First-principles data

1. InGaZnO4 (P2/m, monoclinic), point defect Mn_Ga, ordered Ga/Zn rows, net charge +1, S = 3/2 spin state, roughly Cs-symmetric: DFT-HSE06 spin population summed over all Ga atoms 0.02 electrons, spin population summed over all In atoms 0.01 electrons, spin population summed over all Mn atoms 2.93 electrons, spin population summed over all O atoms 0.03 electrons, spin population summed over all Zn atoms 0.00 electrons